When B2AsP (space group I-42d) is calculated with r²SCAN, the net magnetization is 0.00 μ_B/atom.

When Pr$_{2}$W$_{2}$O$_{9}$ (space group P2$_{1}$/c) is calculated with HSE06 (remark: 4f moments left out), the net magnetization is 0.00 μ_B/atom.

We ran r²SCAN on Cu3Cd2O5 (space group Cmmm) and found that its net magnetization is 0.00 μ_B/atom.

When Mn$_{10}$Si$_{3}$Sb$_{3}$ (space group P$\bar{6}$2m) is calculated with r²SCAN, the net magnetization is 1.90 μ_B/atom.

We ran r2SCAN+rVV10 on Ti$_{3}$Tc$_{2}$Ag (space group P4/mmm) and found that its net magnetization is 0.00 μ_B/atom.

We ran r2SCAN+rVV10 on Tb$_{5}$Se$_{6}$ (space group C2/m) (remark: 4f moments left out) and found that its net magnetization is 0.00 μ_B/atom.

We ran r2SCAN+rVV10 on Zn4TeS3 (space group P-43m) and found that its net magnetization is 0.00 μ_B/atom.

We ran r2SCAN+rVV10 on GeSb$_{4}$Se$_{7}$ (space group P$\bar{3}$m1) and found that its net magnetization is 0.00 μ_B/atom.